We ran PBE on Hg<sub>2</sub>SnF<sub>6</sub> (#162) and found that its harmonic average of the effective mass of holes over crystal directions is 0.852 m₀, its polycrystalline shear modulus in the Voigt-Reuss-Hill approximation is 12.43 GPa, its isotropic Young's modulus in the Voigt–Reuss–Hill (VRH) scheme is 34.56 GPa, its C<sub>11</sub> is 82.68 GPa, its C<sub>12</sub> is 58.21 GPa and its C<sub>13</sub> is 47.74 GPa. Measurements on FeTe (P4/nmm) find an ordered moment of 2.3 μB (for Fe, approximate). We ran revTPSS on NiAs-type iron(II) telluride and found that its near-Fermi-level density of states (DOS, window half-width ≈ 0.2 eV) is 0.983 states/eV per atom, its Fermi-surface average of v<sub>F</sub> is 2.899 10⁵ m/s, its near-E<sub>F</sub> spin polarization is -35.61 % and its maximum site-projected spin moment is 2.089 μB. We ran r2SCAN on ScAl3O6 (Cm) (on the lattice of ScGa3O6) and found that its avg. NN distance r<sub>NN</sub> is 1.815 angstrom and its average distance from the Al site to its first coordination shell is 1.866 angstrom. We ran PBEsol on Ga6PNAs3Sb (Cm) and found that its near-Fermi-level density of states (DOS, window half-width ≈ 0.4 eV) is 0.088 states/eV per atom. When SbVC2 (P63mc) is calculated with PET-OMat-S (machine-learned potential), the C<sub>44</sub> is 27.01 GPa, the isotropic Poisson ratio (VRH) is 0.342, the longitudinal wave speed c<sub>L</sub> in a polycrystal is 5.277 km s⁻¹, the shear sound speed (polycrystalline) is 2.588 km s⁻¹ and the Debye temperature Θ<sub>D</sub> from the average sound velocity is 356.4 K. When NaZnSb (P4/nmm) is calculated with r2SCAN, the calculated bandgap energy is 0.00 eV. We ran PET-MAD-S 1.6+D3(BJ) (machine-learned potential) on CuAu-I ordered InGaAs2 (P-4m2) and found that its bulk modulus K is 60 GPa. We ran PBE on KNaSn7 (P3m1) (on the lattice of KNaPb7) and found that its avg. NN distance r<sub>NN</sub> is 3.344 angstrom and its average distance from the Sn site to its first coordination shell is 3.396 angstrom.